Calculated properties

Crystal, Symmetry, Method, Direct absorption onset at α = 1 μm⁻¹ [eV], Computed absorption edge offset above E_g [eV], Direct absorption onset at α = 10 μm⁻¹ [eV], "Linear absorption coefficient (direct transitions, 589 nm) [per μm]", Maximum theoretical PV efficiency for a 0.5-micrometer-thick absorber (direct absorption only) [%]
LiPbYCl6, P-31c, r2SCAN shifted to the HSE06 gap + spin-orbit coupling, 4.26, 0.08, 4.49, 0.00, 0.0
C6H9N3O5, P-1, r2SCAN+rVV10 shifted to the HSE06 gap, 4.10, 0.13, 4.17, 0.00, 0.0
Zn3MnS4, Pmn21, r2SCAN shifted to the HSE06 gap, 3.47, 0.06, 3.98, 0.00, 1.4
monoclinic Y2MnO2Se2, "C2/m, no. 12", r2SCAN shifted to the HSE06 gap, 3.11, 0.28, 3.56, 0.00, 3.5
BaCuCo2F8, P-1, r2SCAN+U shifted to the HSE06 gap, 3.78, 0.32, 4.70, 0.00, 0.3
orthorhombic KTlCu2Cl4, "I222, no. 23", r2SCAN+rVV10 shifted to the HSE06 gap, 4.18, 0.25, 4.24, 0.00, 0.0
SbF5, C2/c, r2SCAN+rVV10 shifted to the HSE06 gap, 6.80, 0.47, 7.17, 0.00, 0.0
monoclinic CaGaF5, "C2/c, no. 15", r2SCAN shifted to the HSE06 gap, 8.84, 0.39, 9.52, 0.00, 0.0